Formula & System & Method & Wiberg bond order from Ni to the ligand's alcohol OH & Wiberg bond order from Ni to water \\
\hline
[Ni(C$_2$H$_6$O$_2$)(H$_2$O)$_4$]²⁺(aq) & octahedral, triplet, ligand bound by 2 alcohol OH, protonated at coordinated alcohol O ×2; ligand, in any protonation state: ethylene glycol & ωB97M-V/SMD//B3LYP-D4 with no outer waters & 0.16 & 0.17 \\